Simulation summary

r2SCAN gives a neutral zinc monovacancy (V_Zn) in AlCu2Sc4Zn (space group R-3m, #166) (calculated in a cell of 32 atoms) a mean outward shift of the defect site's first shell of neighbours of -0.046 Å and a largest shift of a host atom of 0.094 Å. HISS predicts that a neutral platinum monovacancy (V_Pt) (next to 5 Se and 1 Te) in Pt3SSe3Te2 (space group Cm, #8) (calculated in a cell of 27 atoms) (remark: doubtful: the average over energy may be far from the value at the Fermi level itself, and can even change the other way) has a density of states within about 0.4 eV of the Fermi level of 0.096 states/eV per atom. r2SCAN gives chromium on the iron site (Cr_Fe) in a sheet of Fe2Ga2S5 (1 out of 8) (remark: not the ground state; doubtful) a spin polarisation near the Fermi level of -31.15 %. r2SCAN+SOC gives a neutral Au-on-Sb antisite in Pd2AuSnSb (space group P3m1) (30-atom cell) a density of states within about 0.4 eV of the Fermi level of 0.340 states/eV per atom. r2SCAN gives CdHg2PbS6Zn2 (space group P1, #1) an energy of formation of -0.51 eV/atom. PBEsol gives Pt10S7Se (space group P1, #1) a density of states within about 0.4 eV of the Fermi level of 0.309 states/eV per atom and an energy of mixing from Pt5Se4 and Pt5S4 in the P21/c structure of 3.415 meV/atom. r2SCAN predicts that a two-dimensional (2D) nanosheet of MnPtSe4 (space group C2/m, #12) (2-layer slab) (remark: not the ground state) has a work function of 5.36 eV. MACE-MPA-0 (machine-learned potential) gives CuGa4Rh3 (space group I4/mmm, #139) (remark: doubtful: it relaxed to a cell whose proportions differ from the given one's by over 8%) an energy of formation of -0.51 eV/atom. HSE06 predicts that Br2ClCs3(10-10) surface (space group P-3m1, #164) (film thickness 17.4 Å) has a mean distance to the nearest neighbour of 3.487 Å, a distance between the film's outermost nuclei of 17.17 Å and a shortest distance between two atoms of 3.286 Å. r2SCAN predicts that the (110) surface of BaCa (space group P4/nmm) (9.9 Å film) has a mean distance to the nearest neighbour of 3.890 Å, a distance between the film's outermost nuclei of 7.037 Å and a shortest distance between two atoms of 3.731 Å. HSE12s gives Br2Yb(1 1 0) surface (space group Pbcn, #60) (film thickness 10.1 Å) a computed smallest direct gap of 4.060 eV. r2SCAN gives a neutral H vacancy in BaMgAsH (space group P4/nmm) (32-atom cell) a net spin moment of the cell of 1 μB and a largest spin moment on one atom of 0.029 μB. PET-OMat-S (machine-learned potential) gives a neutral phosphorus monovacancy (V_P) (site 3 of 4) in AlB2GaP4 (space group Cm, #8) (32-atom supercell, referenced to the pure elements) a defect formation energy of 3.83 eV. PET-OMat-S (machine-learned potential) predicts that Ca7Ni4Sr (space group P1, #1) has an energy of formation of -0.12 eV/atom. r2SCAN0 predicts that a neutral native magnesium interstitial (Mg_i) in MgO6Sn3Zn2 (space group Pmm2, #25) (calculated in a cell of 24 atoms) has a computed widest gap near the Fermi level of 1.242 eV and a computed gap between filled and empty levels of 1.242 eV. HSE06 predicts that a neutral native silicon interstitial (Si_i) in In2O5Si (space group P-1, #2) (calculated in a cell of 32 atoms) has a largest shift of a host atom of 1.569 Å. PET-MAD-S 1.6+D3(BJ) (machine-learned potential) predicts that Cd4HgS2Se3 (space group R3m, #160) has an elastic constant C44 of 12.24 GPa, a Poisson's ratio (Hill average) of 0.382, a longitudinal speed of sound in a polycrystal of 3.542 km/s, a transverse speed of sound in a polycrystal of 1.547 km/s and an elastic Debye temperature of 173.1 K. r2SCAN predicts that Ni substituting for Zn (site 2 of 3) in 6H-ZnS (space group P63mc) (1 in 18) (remark: doubtful: the run may have ended in a false, metastable or unconverged electronic or spin state) has a mean distance from the doped site to its 4 nearest neighbours of 2.274 Å. HSE06 predicts that GaGe3In4Zn4 (space group P1, #1) has a density of states within about 0.4 eV of the Fermi level of 0.313 states/eV per atom. HISS+SOC gives CaLa2O6Zr(11-20) surface (space group R-3, #148) (film thickness 8.9 Å) an electron affinity of 1.35 eV. vdW-DF2 gives germanium on the tin site (Ge_Sn) (site 3 of 6) in AuCuSn2 (space group P1, #1) (1 out of 12) (remark: doubtful: it includes the strain energy of another functional's geometry) a substitution energy of 0.33 eV. r2SCAN+D3(BJ) gives neutral tin on the tellurium site (Sn_Te) (site 4 of 5) in Se5SnTe5Zr4 (space group P3m1, #156) (45-atom supercell, referenced to the pure elements) a defect formation energy of 2.85 eV. r2SCAN predicts that copper on the palladium site (Cu_Pd) (6-fold site) in MgO6Pd3 (space group Cmmm, #65) (1 out of 12) (remark: doubtful: the moment doesn't fit the electron count, so bands are partly filled on this k-mesh) has a computed widest gap near the Fermi level of 0.455 eV and a computed gap between filled and empty levels of 0.000 eV. SCAN+rVV10 gives a neutral molybdenum monovacancy (V_Mo) (site 1 of 2) in Mo2S7Ta2Te (space group P3m1, #156) (calculated in a cell of 36 atoms) a density of states within about 0.4 eV of the Fermi level of 0.435 states/eV per atom.